Simulation summary

r2SCAN meta-GGA gives MgLa2TiO6 (C2/m, no. 12) (uniaxial strain ε = +2.4% along [001]) a lowest optical-branch frequency at the BZ center (negative for an imaginary mode) of 74.87 cm-1, an average ε∞ of 4.861 and a direction-averaged n(0) of 2.205.
PET-MAD-S 1.6 (machine-learned potential) predicts that La3YTe4F4 (P2/m, no. 10) has an atomic volume of 27.3 Å³ per atom.
r2SCAN meta-GGA predicts that Cd2Zn3Te5 (I-4m2, no. 119) has a lowest optical-branch frequency at the BZ center (negative for an imaginary mode) of 32.40 cm-1, an average κL at 300 K of 5.824 W/m-K, a lattice contribution to the thermal conductivity normal to the c axis at 300 K of 6.659 W/m-K and a Tr(κL)/3 at 300 K with zero isotopic mass variance of 5.955 W/m-K.
HSE06 hybrid DFT predicts that Ag2Sc2SSe3 (C2) has a heat of formation of -1.20 eV atom⁻¹.
HSE06 hybrid DFT gives Mg3ZnSeTe3 (Cm, no. 8) (biaxial ε∥ = -1.5%, (100) plane) a maximum first-shell Se–neighbour separation r_max of 2.615 angstrom and a (100) out-of-plane strain of 1.095 %.
MS-B86bl gives K2BeGeCl6 (R3, no. 146) an atomic volume of 37.0 Å³ per atom.
HISS predicts that MgCdZnS3 (Cm, no. 8) has an atomic volume of 22.3 Å³ per atom.
HSE06 hybrid DFT gives AgLa2Y (P4/mmm, no. 123) an atomic volume of 31.7 Å³ per atom.
GFN1-xTB (tight binding) gives NbS2 (R-3m, no. 166) an atomic volume of 16.1 Å³ per atom.
r2SCAN meta-GGA predicts that Pb2GeSeTe2 (Imm2, no. 44) (remark: doubtful) has a directionally averaged hole effective mass (harmonic mean) of 0.172 m0.
LMBJ predicts that MgCdSi2P4 (I-4, no. 82) (remark: doubtful) has a directionally averaged hole effective mass (harmonic mean) of 0.445 m0.
r2SCAN+D3(BJ) predicts that Zn2SiGeSe6 (R3, no. 146) (uniaxial strain ε = +0.75% along [0001]) has an atomic volume of 22.0 Å³ per atom.